When Ru3Ni in Pmm2 (+1.5% biaxial strain in the (001) plane) is calculated with WC, the density of states within about 0.2 eV of the Fermi level is 1.031 states/eV per atom and the mean Fermi velocity is 3.530 10⁵ m/s.
We ran PBEsol on Cs3RuO4 in #139 and found that its density of states within about 0.2 eV of the Fermi level is 0.649 states/eV per atom, its spin polarisation near the Fermi level is 98.66 % and its largest spin moment on one atom is 0.585 μB.
When Pt5Ni2 in I4/mmm is calculated with r2SCAN, the density of states within about 0.2 eV of the Fermi level is 1.225 states/eV per atom, the spin polarisation near the Fermi level is -26.33 % and the largest spin moment on one atom is 0.828 μB.
When Mg2VO3 in #164 is calculated with MN15-L (remark: doubtful: a missing or small moment may come from starting with too little spin, or none), the density of states within about 0.2 eV of the Fermi level is 0.267 states/eV per atom.
When CrMn2Fe in #225 is calculated with WC (remark: doubtful), the density of states within about 0.2 eV of the Fermi level is 0.919 states/eV per atom, the mean Fermi velocity is 1.563 10⁵ m/s, the spin polarisation near the Fermi level is 61.07 % and the largest spin moment on one atom is 2.416 μB.
When Nb5V2 in #139 (-3.6% biaxial strain in the (001) plane) is calculated with r2SCAN (remark: doubtful: the average over energy may be far from the value at the Fermi level itself, and can even change the other way), the density of states within about 0.2 eV of the Fermi level is 1.418 states/eV per atom.
We ran TM on Hf2Zr6ON in Fm-3m (+1% uniaxial strain along [110], other dimensions held) and found that its density of states within about 0.2 eV of the Fermi level is 0.812 states/eV per atom.
In the lab, VPt3 (phase not stated) shows an ordered moment of 1 μB (for V, 1.7 K, atomically ordered). We ran LDA on VPt3 in #194 (remark: doubtful: the run may have ended in a false, metastable or unconverged electronic or spin state) and found that its density of states within about 0.2 eV of the Fermi level is 1.292 states/eV per atom and its largest spin moment on one atom is 0.000 μB.